{"formula": "amorphous indium gallium zinc oxide with an atomic ratio of In:Ga:Zn = 2:1:3", "case": "O atom (bonded to 3 In; 2.93 Å from the defect) at an O vacancy holding two H (charge 0; as two H on metals; the missing O was bonded to 1 Ga and 3 Zn; nearest metals Zn at 1.9 Å, Zn at 2.0 Å, Zn at 2.5 Å, Ga at 3.2 Å and Zn at 3.3 Å)", "xc": "LAK on r²SCAN geometries", "remark": "such values missed their lab check; a learned potential made the glass", "¹⁷O quadrupolar coupling constant C_Q [MHz]": 4.83}
{"formula": "non-crystalline In-Ga oxide of metal composition In:Ga = 1:5", "case": "O atom (bonded to 1 In and 2 Ga at 1.84 to 2.09 Å), defect-free, melt-quenched sample 3", "xc": "LAK on r²SCAN geometries", "remark": "such values missed their lab check; a learned potential made the glass", "¹⁷O quadrupolar coupling constant C_Q [MHz]": 4.45}
{"formula": "non-crystalline In-Zn oxide of metal composition In:Zn = 1:2", "case": "O atom (bonded to 2 In and 2 Zn at 2.01 to 2.34 Å), defect-free, melt-quenched sample 5", "xc": "LAK on r²SCAN geometries", "remark": "such values missed their lab check; a learned potential made the glass", "¹⁷O quadrupolar coupling constant C_Q [MHz]": -3.52}
{"formula": "amorphous indium gallium zinc oxide with an atomic ratio of In:Ga:Zn = 2:3:1", "case": "O atom (bonded to 2 In and 2 Ga; 3.07 Å from the defect) at interstitial H (charge +1; as a hydroxyl; nearest metals Ga at 2.5 Å, In at 2.6 Å, Ga at 2.7 Å, In at 2.9 Å and Ga at 2.9 Å)", "xc": "LAK on r²SCAN geometries", "remark": "such values missed their lab check; a learned potential made the glass", "¹⁷O quadrupolar coupling constant C_Q [MHz]": 3.56}
{"formula": "non-crystalline Ga-Zn oxide of metal composition Ga:Zn = 2:1", "case": "O atom (bonded to 2 Ga and 1 Zn; 3.09 Å from the defect) at an O vacancy (charge 0; the missing O was bonded to 2 Ga and 2 Zn; nearest metals Ga at 1.6 Å, Ga at 1.8 Å, Zn at 2.5 Å, Zn at 2.6 Å and Zn at 2.8 Å)", "xc": "LAK on r²SCAN geometries", "remark": "such values missed their lab check; a learned potential made the glass", "¹⁷O quadrupolar coupling constant C_Q [MHz]": 5.39}
{"formula": "non-crystalline In-Ga oxide of metal composition In:Ga = 2:1", "case": "O atom (bonded to 2 In and 1 Ga; 3.70 Å from the defect) at interstitial H (charge +1; as a hydroxyl; nearest metals Ga at 2.4 Å, In at 2.6 Å, Ga at 2.7 Å, In at 2.7 Å and Ga at 2.8 Å)", "xc": "LAK on r²SCAN geometries", "remark": "such values missed their lab check; a learned potential made the glass", "¹⁷O quadrupolar coupling constant C_Q [MHz]": 5.55}
{"formula": "amorphous indium gallium zinc oxide with an atomic ratio of In:Ga:Zn = 1:1:2", "case": "O atom (bonded to 2 Ga and 1 Zn at 1.81 to 1.97 Å), defect-free, melt-quenched sample 8", "xc": "r²SCAN with semicore states", "remark": "such values missed their lab check; a learned potential made the glass", "¹⁷O quadrupolar coupling constant C_Q [MHz]": 4.83}
{"formula": "amorphous In-Zn oxide (In:Zn = 5:1)", "case": "O atom (bonded to 3 In and 1 Zn; 3.28 Å from the defect) at interstitial H (charge +1; as a hydroxyl; nearest metals Zn at 2.3 Å, Zn at 2.3 Å, In at 2.5 Å, In at 2.6 Å and In at 2.7 Å)", "xc": "r2SCAN", "remark": "such values missed their lab check; a learned potential made the glass", "¹⁷O quadrupolar coupling constant C_Q [MHz]": -3.00, "electric-field-gradient (EFG) asymmetry η": 0.62}
{"formula": "amorphous indium gallium zinc oxide with an atomic ratio of In:Ga:Zn = 5:1:3", "case": "O atom (neighbours Zn at 1.93 Å (which has 4 O), Zn at 1.98 Å (4 O), Zn at 2.00 Å (4 O), In at 2.35 Å (5 O); 3.05 Å from the defect) at an O vacancy holding one H (charge +1; as H on metal; the missing O was bonded to 3 In and 1 Zn; nearest metals Zn at 1.9 Å, In at 2.1 Å, In at 2.2 Å, In at 2.8 Å and Zn at 3.0 Å)", "xc": "HSE06 on r²SCAN geometries", "remark": "such values missed their lab check; a learned potential made the glass", "¹⁷O quadrupolar coupling constant C_Q [MHz]": 5.64, "electric-field-gradient (EFG) asymmetry η": 0.46}
{"formula": "amorphous indium gallium zinc oxide with an atomic ratio of In:Ga:Zn = 5:1:6", "case": "O atom (bonded to 4 Zn at 1.91 to 1.98 Å), defect-free, melt-quenched sample 5", "xc": "LAK on r²SCAN geometries", "remark": "such values missed their lab check; a learned potential made the glass", "¹⁷O quadrupolar coupling constant C_Q [MHz]": 0.51}
{"formula": "non-crystalline In-Ga oxide of metal composition In:Ga = 3:1", "case": "O atom (bonded to 3 In; 3.92 Å from the defect) at interstitial H (charge +1; as a hydroxyl; nearest metals In at 2.5 Å, In at 2.7 Å, In at 2.9 Å, In at 3.2 Å and In at 3.3 Å)", "xc": "LAK on r²SCAN geometries", "remark": "such values missed their lab check; a learned potential made the glass", "¹⁷O quadrupolar coupling constant C_Q [MHz]": 6.11}
{"formula": "amorphous In-Zn oxide (In:Zn = 2:1)", "case": "O atom (bonded to 3 In and 1 Zn at 2.07 to 2.19 Å), defect-free, quenched sample 6", "xc": "LAK on r²SCAN geometries", "remark": "such values missed their lab check; a learned potential made the glass", "¹⁷O quadrupolar coupling constant C_Q [MHz]": 1.96}
{"formula": "amorphous indium gallium zinc oxide with an atomic ratio of In:Ga:Zn = 1:4:1", "case": "O atom (bonded to 2 In and 2 Ga; 3.32 Å from the defect) at interstitial H (charge +1; as a hydroxyl; nearest metals Zn at 2.5 Å, Ga at 2.6 Å, In at 2.6 Å, Ga at 2.8 Å and Ga at 2.8 Å)", "xc": "LAK on r²SCAN geometries", "remark": "such values missed their lab check; a learned potential made the glass; includes a lasting rearrangement of the glass", "¹⁷O quadrupolar coupling constant C_Q [MHz]": 1.22}
{"formula": "non-crystalline In-Ga oxide of metal composition In:Ga = 1:2", "case": "O atom (bonded to 3 Ga at 1.84 to 2.01 Å), defect-free, melt-quenched sample 4", "xc": "LAK on r²SCAN geometries", "remark": "such values missed their lab check; a learned potential made the glass", "¹⁷O quadrupolar coupling constant C_Q [MHz]": 4.91}
{"formula": "non-crystalline In-Zn oxide of metal composition In:Zn = 1:1", "case": "O atom (bonded to 4 Zn at 1.96 to 2.04 Å), defect-free, melt-quenched sample 7", "xc": "LAK on r²SCAN geometries", "remark": "such values missed their lab check; a learned potential made the glass", "¹⁷O quadrupolar coupling constant C_Q [MHz]": -1.99}
{"formula": "amorphous indium gallium zinc oxide with an atomic ratio of In:Ga:Zn = 1:1:4", "case": "O atom (bonded to 4 Zn; 3.89 Å from the defect) at an O vacancy (charge +2; the missing O was bonded to 1 Ga and 2 Zn; nearest metals Zn at 2.1 Å, Zn at 2.3 Å, Ga at 2.9 Å, Zn at 3.1 Å and Zn at 3.2 Å)", "xc": "r2SCAN", "remark": "such values missed their lab check; a learned potential made the glass; the sign means little, as η is near 1", "¹⁷O quadrupolar coupling constant C_Q [MHz]": 2.35, "electric-field-gradient (EFG) asymmetry η": 0.93}
{"formula": "amorphous InGaZnO4 (cooled at 3 K/ps)", "case": "O atom (bonded to 3 In and 1 Ga; 2.88 Å from the defect) at interstitial H (charge +1; as a hydroxyl; nearest metals Ga at 2.4 Å, Zn at 2.5 Å, In at 2.6 Å, In at 3.1 Å and Zn at 3.1 Å)", "xc": "HSE06 on r²SCAN geometries", "remark": "such values missed their lab check; a learned potential made the glass", "¹⁷O quadrupolar coupling constant C_Q [MHz]": 2.52}
{"formula": "amorphous indium gallium zinc oxide with an atomic ratio of In:Ga:Zn = 2:1:1", "case": "O atom (bonded to 2 In and 1 Zn; 2.60 Å from the defect) at an O vacancy holding one H (charge -1; as H on metal; the missing O was bonded to 2 In and 1 Ga; nearest metals In at 2.0 Å, In at 2.1 Å, Ga at 2.1 Å, Zn at 2.7 Å and Zn at 3.2 Å)", "xc": "LAK on r²SCAN geometries", "remark": "such values missed their lab check; a learned potential made the glass; it may ionize in a larger cell; metals trap two of the electrons, and in HSE06 such forms are almost never as stable as charge +1", "¹⁷O quadrupolar coupling constant C_Q [MHz]": 4.67}
{"formula": "amorphous In-Ga-Zn oxide (In:Ga:Zn = 4:1:1)", "case": "O atom (bonded to 3 In and 1 Ga; 2.87 Å from the defect) at an O vacancy (charge +2; the missing O was bonded to 3 In and 1 Ga; nearest metals Ga at 2.3 Å, In at 2.6 Å, In at 2.6 Å, In at 2.6 Å and Zn at 2.7 Å)", "xc": "HSE06 on r²SCAN geometries", "remark": "such values missed their lab check; a learned potential made the glass; the sign means little, as η is near 1", "¹⁷O quadrupolar coupling constant C_Q [MHz]": -1.63}
{"formula": "amorphous In-Ga-Zn oxide (In:Ga:Zn = 3:2:1)", "case": "O atom (bonded to 2 In and 1 Ga at 1.82 to 2.14 Å), defect-free, quenched sample 3", "xc": "LAK on r²SCAN geometries", "remark": "such values missed their lab check; a learned potential made the glass", "¹⁷O quadrupolar coupling constant C_Q [MHz]": -4.03}
{"formula": "non-crystalline Ga-Zn oxide of metal composition Ga:Zn = 1:1", "case": "O atom (bonded to 2 Ga and 1 Zn; 2.80 Å from the defect) at an O vacancy holding two H (charge 0; as two H on metals; the missing O was bonded to 1 Ga and 2 Zn; nearest metals Ga at 1.8 Å, Zn at 2.0 Å, Zn at 2.1 Å, Zn at 2.8 Å and Zn at 3.7 Å)", "xc": "r2SCAN", "remark": "such values missed their lab check; a learned potential made the glass", "¹⁷O quadrupolar coupling constant C_Q [MHz]": 4.41, "electric-field-gradient (EFG) asymmetry η": 0.47}
{"formula": "non-crystalline Ga-Zn oxide of metal composition Ga:Zn = 1:5", "case": "O atom (bonded to 1 Ga and 3 Zn; 3.15 Å from the defect) at an O vacancy holding two H (charge +2; as one H on metal and a hydroxyl; the missing O was bonded to 1 Ga and 3 Zn; nearest metals Ga at 1.7 Å, Zn at 2.1 Å, Zn at 2.1 Å, Zn at 2.3 Å and Zn at 3.4 Å)", "xc": "HSE06 on r²SCAN geometries", "remark": "such values missed their lab check; a learned potential made the glass", "¹⁷O quadrupolar coupling constant C_Q [MHz]": 3.11}
{"formula": "amorphous indium gallium zinc oxide with an atomic ratio of In:Ga:Zn = 1:2:1", "case": "O atom (bonded to 1 In, 1 Ga and 1 Zn; 4.00 Å from the defect) at interstitial H (charge +1; as a hydroxyl; nearest metals Zn at 2.2 Å, Zn at 2.6 Å, Ga at 2.7 Å, Ga at 2.8 Å and In at 2.9 Å)", "xc": "r2SCAN", "remark": "such values missed their lab check; a learned potential made the glass", "¹⁷O quadrupolar coupling constant C_Q [MHz]": 3.18, "electric-field-gradient (EFG) asymmetry η": 0.29}
{"formula": "amorphous form of Ga2O3", "case": "O atom (bonded to 3 Ga at 1.88 to 1.95 Å), defect-free, melt-quenched sample 8", "xc": "r²SCAN with semicore states", "remark": "such values missed their lab check; a learned potential made the glass", "¹⁷O quadrupolar coupling constant C_Q [MHz]": 4.86}